Calculated properties

HSE06 on r2SCAN geometries gives an O atom (bonded to 1 In, 1 Ga and 1 Zn; 2.72 Å from the defect) at interstitial H (charge -1; as a hydroxyl; nearest metals Zn at 2.3 Å, In at 2.5 Å, In at 2.6 Å, In at 2.7 Å and In at 2.9 Å) in InGaZnO$_4$ quenched into the amorphous state at 270 K ps⁻¹ (remark: such values missed their lab check; a learned potential made the glass; metals trap two of the electrons, and in HSE06 such forms are almost never as stable as charge +1) a quadrupole coupling C_Q of ¹⁷O of 4.24 MHz.